[PBEsol] In2GaAl2N5 (I-4m2) (remark: doubtful): relative permittivity εr (electronic contribution, averaged over directions) = 6.653, directionally averaged long-wavelength refractive index = 2.579
[r2SCAN] Zr5Sn3O16 (P1): relative permittivity εr (electronic contribution, averaged over directions) = 4.953, directionally averaged long-wavelength refractive index = 2.226